{"formula": "Hf5 N8 Sc2 Zr1", "sg": "No. 139", "xc": "HSE", "calculated electronic band gap [eV]": 0.00}
{"formula": "In1 Pd2 Ta1", "sg": "No. 123", "xc": "HSE12s", "calculated electronic band gap [eV]": 0.00}
{"formula": "Ca1 I6 In1 Pb1 Tl1", "sg": "No. 146", "xc": "HSE", "calculated electronic band gap [eV]": 3.23}
{"formula": "MgSe", "sg": "R3m", "xc": "mBJ", "calculated electronic band gap [eV]": 4.05, "measured": "MgSe (zinc blende, F-43m): band gap = 4.05 eV (300 K)"}